DFT results

DFT (r2SCAN) gives Al2RuTi (F-43m) a low-frequency dielectric constant of 54.9. r²SCAN+rVV10 predicts that AlLa3MnSe7 (P63) has an average self-force constant of La of 103 N/m, an average self-force constant of Mn of 63 N/m, an average self-force constant of Al of 180 N/m and an average self-force constant of Se of 101 N/m. HSE06 with spin–orbit coupling predicts that hole transport in CuHfSe3Tl (Cmcm) has a S (300 K, doping 1e+18 cm⁻³) of 488 uV/K, a S (300 K, doping 1e+19 cm⁻³) of 292 uV/K, a S (300 K, doping 1e+20 cm⁻³) of 113 uV/K and a S (300 K, doping 1e+21 cm⁻³) of 31 uV/K. DFT (r2SCAN) predicts that Na2O4Pd3 (Immm) (600 K) has a wavenumber below which vibrational modes carry 50% of the heat current of 93 1/cm and a wavenumber below which vibrational modes carry 90% of the heat current of 179 1/cm. r²SCAN with spin–orbit coupling predicts that CB electrons in K2Se3 (Cmc21) (remark: The undoped crystal's own electrons and holes change the coefficient by 10 μV/K or more up to 10¹⁸ per cm³ at 900 K, and the second set's often at heavier doping and lower temperature too. Those values hang on the gap, and on giving electrons and holes the same relaxation time. r2SCAN usually makes a gap too narrow. HSE06 gives these bands a gap of 1.49 eV) has a S (900 K, doping 1e+18 cm⁻³) of -520 uV/K, a S (900 K, doping 1e+19 cm⁻³) of -425 uV/K, a S (900 K, doping 1e+20 cm⁻³) of -233 uV/K and a S (900 K, doping 1e+21 cm⁻³) of -63 uV/K. r²SCAN+rVV10 predicts that 2H-S2Sn (P-3m1) has a mean phonon frequency ⟨ω⟩ for Sn atoms of 138 1/cm and a mean phonon frequency ⟨ω⟩ for S atoms of 250 1/cm. r²SCAN and r²SCAN+rVV10 predicts that Cl2CsO3SeY (P21/c) has a low-frequency dielectric constant of 7.0. DFT (r2SCAN) gives CuMg(SO4)2 (P21/c) an average volume per atom of 11.6 Å3/atom.